DFT results

crystal	symmetry	case	functional	remark	result
orthorhombic TiW	Cmme	-	PET-OMat-S (machine-learned potential)	-	mean atomic volume 16.5 Å³/atom
SiC	-	P replacing Si (P(Si)) in a sheet, 6.25% P substitution	GGA-PBEsol	-	total spin moment per cell 1 μ_B; highest spin moment of any atom 0.125 μ_B
orthorhombic MgCd2S3	Immm	(010) surface plane, film thickness 10.7 Å	BEEF-vdW	doubtful: it includes the strain energy of another functional's geometry	surface energy γ 0.38 J/m^2
monoclinic Co2PtAl4	C2/m	-	HSE	-	computed VBM–CBM gap 0.00 eV
tetragonal Nb4CoAs	P4/mcc	-	HSE	-	computed VBM–CBM gap 0.00 eV
monoclinic YAg9Bi2	C2/m	-	r²SCAN	-	density of states N(E) averaged over approximately E_F ± 0.4 eV 0.413 states/eV per atom
B2 CoAl	Pm-3m	Hg substituting for Al, 1 in 16	MN12-SX	-	density of states N(E) averaged over approximately E_F ± 0.4 eV 0.123 states/eV per atom
monoclinic PdZrWSe6	Cm	-	rVV10	-	formation enthalpy -0.58 eV/atom